Computed values

SevenNet-l3i5 (machine-learned potential) run on MgLaSn intermetallic in I4/mmm finished: elastic tensor component C44 = 11.43 GPa, ν_VRH = 0.339, v_L (polycrystal) = 3.693 km/s, v_t (polycrystal) = 1.825 km/s, elastic Debye temperature θ_D = 198.6 K
PET-OMAD-S (machine-learned potential) run on CdZn5Se2Te4 in P3m1 finished: elastic tensor component C44 = 18.33 GPa, ν_VRH = 0.313, v_L (polycrystal) = 3.740 km/s, v_t (polycrystal) = 1.950 km/s, elastic Debye temperature θ_D = 216.3 K
MACE-MPA-0 (machine-learned potential) run on HfRuIrSi2 in I-4m2 finished: elastic tensor component C44 = 58.75 GPa, ν_VRH = 0.342, v_L (polycrystal) = 5.492 km/s, v_t (polycrystal) = 2.691 km/s, elastic Debye temperature θ_D = 360.1 K
PBEsol run on NbMn4In intermetallic in F-43m finished: elastic tensor component C44 = 87.40 GPa, largest local spin magnetic moment μ_spin = 0.837 Bohr magnetons, ν_VRH = 0.329, v_L (polycrystal) = 6.050 km/s, v_t (polycrystal) = 3.053 km/s, elastic Debye temperature θ_D = 433.3 K
PET-MAD-S 1.6 (machine-learned potential) run on In4GaN5 (indium gallium nitride) in R-3m finished: elastic tensor component C44 = 95.91 GPa, ν_VRH = 0.301, v_L (polycrystal) = 6.157 km/s, v_t (polycrystal) = 3.287 km/s, elastic Debye temperature θ_D = 478.1 K
SevenNet-l3i5 (machine-learned potential) run on NbRhCo2 intermetallic in P4/mmm finished: elastic tensor component C44 = 79.55 GPa, ν_VRH = 0.378, v_L (polycrystal) = 5.323 km/s, v_t (polycrystal) = 2.361 km/s, elastic Debye temperature θ_D = 336.1 K
PBEsol run on Fr2ZnF5 (francium zinc fluoride) in P4/mmm finished: elastic tensor component C44 = 13.86 GPa, ν_VRH = 0.286, v_L (polycrystal) = 2.589 km/s, v_t (polycrystal) = 1.418 km/s, elastic Debye temperature θ_D = 167.4 K
PBEsol run on In3Ga2N5 (indium gallium nitride) in I-4m2 finished: elastic tensor component C44 = 96.53 GPa, ν_VRH = 0.306, empirical Vickers hardness estimate = 10.29 GPa, v_L (polycrystal) = 6.035 km/s, v_t (polycrystal) = 3.188 km/s, elastic Debye temperature θ_D = 443.2 K
PET-OMat-S+D3(BJ) (machine-learned potential) run on MgCd3Pb2O8 (magnesium cadmium lead oxide) in R-3m finished: elastic tensor component C44 = 27.97 GPa, ν_VRH = 0.395, v_L (polycrystal) = 4.537 km/s, v_t (polycrystal) = 1.891 km/s, elastic Debye temperature θ_D = 262.6 K
PET-MAD-S 1.6 (machine-learned potential) run on Cs2RbSbF6 in R3 finished: elastic tensor component C44 = 6.94 GPa, maximum zone-centre vibrational frequency of the computational cell = 452.0 cm^-1, excess enthalpy over a mechanical mixture of R3 Rb3SbF6 and R3 Cs3SbF6 = -7.390 meV/atom, ν_VRH = 0.387, v_L (polycrystal) = 2.810 km/s, v_t (polycrystal) = 1.206 km/s
PBEsol run on MgCd2Hg2Se5 (magnesium cadmium mercury selenide) in I-4m2 finished: elastic tensor component C44 = 21.92 GPa, ν_VRH = 0.367, v_L (polycrystal) = 3.367 km/s, v_t (polycrystal) = 1.541 km/s, elastic Debye temperature θ_D = 170.3 K
MACE-MPA-0 (machine-learned potential) run on NaCuC2 (sodium copper carbide) in P4/mmm finished: elastic tensor component C44 = 5.60 GPa, ν_VRH = 0.273